According to r²SCAN+rVV10, Na2MgPuCl8 (P2/m) has an effective density of valence states at 300 K of 8.5e+20 per cm³, a distance to the next valence band of its spin of 0.07 eV and a distance to the valence top of the other spin of 0.04 eV.

At the r²SCAN+rVV10 level, vacancy-ordered double perovskite Cs2NbCl6 shows an effective density of valence states at 300 K of 9.6e+20 per cm³, a distance to the next valence band of its spin of 2.44 eV and a distance to the valence top of the other spin of 2.49 eV.

At the r²SCAN+rVV10 level, TlAgPuBr6 (P-31c) shows an effective density of valence states at 300 K of 4e+19 per cm³, a distance to the next valence band of its spin of 0.13 eV and a distance to the valence top of the other spin of 0.08 eV.

At the r²SCAN+U level, Mg(VO)4(PO4)4 (P1) shows an effective density of valence states at 300 K of 4.2e+20 per cm³, a distance to the next valence band of its spin of 0.58 eV and a distance to the valence top of the other spin of 1.61 eV.

At the r²SCAN+U level, ZnCrP2O7 (P-1) shows an effective density of valence states at 300 K of 1.1e+21 per cm³, a distance to the next valence band of its spin of 0.00 eV and a distance to the valence top of the other spin of 2.34 eV.

At the r²SCAN+rVV10 level, TlEuCl3 (Cmcm) shows an effective density of valence states at 300 K of 2.8e+21 per cm³ and a distance to the next valence band of its spin of 0.00 eV.

According to r2SCAN, MnIn2PuO8 (Cmmm) has an effective density of valence states at 300 K of 4.7e+19 per cm³, a distance to the next valence band of its spin of 0.06 eV and a distance to the valence top of the other spin of 0.50 eV.

According to r²SCAN+U, NaMnGe2O6 (C2/c) has an effective density of valence states at 300 K of 1.8e+20 per cm³, a distance to the next valence band of its spin of 0.37 eV and a distance to the valence top of the other spin of 1.27 eV.